First-principles data

Compound & Space group & System & Theory & Remark & Calculated E$_{g}$ [eV] \\
\hline
Ag$_{2}$AlTe$_{3}$ & Cc & - & HISS & - & 0.00 \\
BiSbSe$_{3}$ & Pmn2$_{1}$ & ultrathin sheet, 2 layers & HSEsol & - & 1.20 \\
SnSO & Imma & - & r²SCAN & - & 1.30 \\
VMoFe2 & P4/mmm & - & BLYP+SOC & - & 0.00 \\
Ta$_{5}$Nb$_{2}$Ni$_{6}$ & - & slab cut parallel to the (10$\bar{1}$1) plane, about 8 Å thick (on the ordered crystal's own axes), with V for the outermost Nb & HSE06 & - & 0.00 \\
MgTiIrAl (110) surface & F$\bar{4}$3m & 4.4 Å film & r2SCAN+SOC & doubtful: the gap is so narrow that the bands may be crossed or inverted & 0.08 \\
LaRu$_{2}$Ge$_{2}$ & I4/mmm & - & HSE06 & - & 0.00 \\
Hf$_{4}$IrAs (101) surface & P4/mcc & 6.3 Å film & r2SCAN+rVV10 & - & 0.00 \\